Simulation summary

polar orthorhombic (Pca21) ZrO2 with Ti on 6.25% of the cation sites ((111) film, -1% biaxial strain, one Zr30Ti2O64 SQS) was studied in HSE06 on r²SCAN+rVV10 geometries (remark: not checked against measurements), where its computed VBM–CBM gap (counting any defect levels) equals 4.7 eV.

cation-codoped polar orthorhombic ZrO2 containing Ga (3.12% of cation sites) and Nb (3.12% of cation sites) (no applied stress, one quasirandom Zr30GaNbO64 supercell, lowest-energy route found for polarity inversion of 32 f.u., path unconstrained) was studied in HSE06 on r²SCAN+rVV10 geometries, where its computed VBM–CBM gap (at the transition state) equals 4.9 eV.

Within HSE06 on r²SCAN+rVV10 geometries, SrTiO3 in the perovskite structure with 1 La and 1 Al substituting for Sr and Ti, respectively, per 4 f.u. (epitaxial (001) film at a biaxial strain of -1%, most stable of the arrangements tested, P2 structure) (remark: not checked against measurements; for one orientation of the dopants) is found to have a computed VBM–CBM gap of 3.5 eV.

polar Pca2₁ Hf0.5Zr0.5O2 containing In on 12.5% of cation sites together with compensating O-site vacancies on 3.12% of O sites (stress-free, Hf14Zr14In4O62 SQS supercell, one configuration) was studied in DFT (PBEsol) (remark: not checked against measurements), where its computed VBM–CBM gap (counting any defect levels) equals 3.1 eV.

Within r2SCAN meta-GGA, rs-GaN doped with 6.25% O (anion-site basis) and containing 2.08% compensating cation vacancies (cation-site basis) (relaxed lattice, Ga47N45O3 simulation cell) (remark: the same calculation in HSE06 missed its lab check) is found to have a computed VBM–CBM gap (counting any defect levels) of 1.2 eV.

monoclinic (P21/c) Hf0.5Zr0.5O2 with Be on 3.12% of the cation sites and compensating vacancies on 1.56% of the O sites (clamped to the polar phase's (001) plane at +2% biaxial strain, in its own lowest orientation, one quasi-random Zr16Hf15BeO63 cell) was studied in DFT (PBEsol) (remark: not checked against measurements), where its computed VBM–CBM gap (counting any defect levels) equals 3.7 eV.

Within HSE06 on r²SCAN+rVV10 geometries, cation-codoped polar orthorhombic HfO2 containing Gd (6.25% of cation sites) and Ta (6.25% of cation sites) (stress-free, one SQS (Hf28Gd2Ta2O64), homogeneous switching, polar layers become spacers and spacers become polar) (remark: another path to the same state is lower; 4f levels left out) is found to have a computed VBM–CBM gap (at the transition state) of 5.8 eV.

a CuInP2S6 single layer adopting the CuInP2S6-type lattice (relaxed from a polar start, dipole pointing up) was studied in r²SCAN+rVV10 (remark: not checked against measurements; another form is lower than the polar one), where its computed VBM–CBM gap equals 2.1 eV.

rock-salt AlN co-doped with 4.17 at.% Ca and 2.08 at.% Ta (cation basis) (stress-free, Al45Ca2TaN48 SQS supercell, one configuration) was studied in r²SCAN+rVV10 (remark: the same calculation in HSE06 missed its lab check), where its computed VBM–CBM gap (counting any defect levels) equals 2.5 eV.

Within HSE06 on r²SCAN+rVV10 geometries, wurtzite-structure AlN with 33.3% of its cation sites occupied by Gd ((0001) film, biaxial strain ε = +3%, one Al32Gd16N48 quasirandom cell, lowest-lying unconstrained +P to −P path found, 48 f.u.) (remark: 4f levels left out) is found to have a computed VBM–CBM gap (at the transition state) of 3.3 eV.

Within HSE06 on r²SCAN+rVV10 geometries, Pca2₁ HfO2 ((111) film, biaxial strain ε = +2%, uniform switching, tetragonal pathway) (remark: the tetragonal structure is no minimum here, so the path may pass by others) is found to have a computed VBM–CBM gap (at the transition state) of 6.4 eV.

perovskite-structured SrTiO3 ((001) thin film commensurately strained to LaNiO3, film space group I4cm) was studied in HSE06 on r²SCAN+rVV10 geometries (remark: not checked against measurements), where its computed VBM–CBM gap equals 3.7 eV.

perovskite-structured SrTiO3 (stress-free, space group Cc) was studied in HSE06 on r²SCAN+rVV10 geometries (remark: not checked against measurements), where its computed VBM–CBM gap equals 3.5 eV.

polar Pca2₁ ZrO2 containing Ca on 3.12% of cation sites together with compensating O-site vacancies on 1.56% of O sites ((001) film, -3% biaxial strain, one Zr31CaO63 SQS) was studied in DFT (PBEsol) (remark: not checked against measurements), where its computed VBM–CBM gap (counting any defect levels) equals 3.5 eV.

polar Pca2₁ Hf0.5Zr0.5O2 with cation-site Nb and anion-site N fractions of 6.25% and 3.12% respectively (stress-free, Hf15Zr15Nb2O62N2 SQS supercell, one configuration) was studied in HSE06 hybrid DFT (remark: not checked against measurements), where its computed VBM–CBM gap (counting any defect levels) equals 4.7 eV.

Within HSE06 on r²SCAN+rVV10 geometries, rock salt GaN with Hf on 12.5% of the cation sites and compensating vacancies on 4.17% of the cation sites (stress-free, one quasi-random Ga40Hf6N48 cell) (remark: this method missed its lab check) is found to have a computed VBM–CBM gap (counting any defect levels) of 2.9 eV.